Calculations on the deprotonation of [Ni(C3H2O4)(H2O)4] to [Ni(C3H2O4)(OH)(H2O)3]⁻ and H⁺ in aqueous solution (ligand, in any protonation state: malonate) with ωB97M-V/SMD//B3LYP-D4 with 12 explicit outer waters (remark: this method missed its lab check; the method's mean absolute error on like measurements is 1.6 log units) yield a pKa at 25 °C of 9.3 and a standard Gibbs energy of reaction at 25 °C of 53.1 kJ/mol. With transition-state theory on rev-vdW-DF2//r2SCAN+rVV10, we obtain for MoCl5 adsorbed on a full inhibitor layer of (dimethylamino)trimethylsilane (bound by SiMe3(NMe2) → SiC5H14N* + ½ H2; 1.8 per nm²) on bare Pt(111) (1.67 nm² cell, gas at 10 Pa) (remark: not checked against measurements; its electronic state is in doubt; the inhibitors move aside, over an unknown barrier; with estimated vibrations) a log10 of the equilibrium fractional coverage by the intact molecule, ignoring reactions (400 °C) of -3.7. Calculations on N on Se's site in 2H-WSe2 in P63/mmc with r2SCAN+rVV10 with HSE06 band edges (remark: this method missed its lab check) yield a highest stable charge of 0.00 e and a lowest stable charge of -1 e. Calculations on the reaction Ru(EtCp)(NC4H4) → C11H12NRu* + H* (by C-H scission; Ru(EtCp)(NC4H4) = (ethylcyclopentadienyl)(pyrrolyl)ruthenium) on clean (110) surface of tungsten (1.13 nm² cell) with r2SCAN+rVV10 (remark: this method missed its lab check on barriers) yield a transition-state energy (relative to the separated reactants) of -4.09 eV.